Simulation summary

[PBE+D3(BJ)] gallium arsenide (GaAs), (110) surface, 4.0 Å film: electron affinity = 3.67 eV [experiment: electron affinity = 4.07 eV (single crystal, (110) face, photoelectric threshold minus gap)]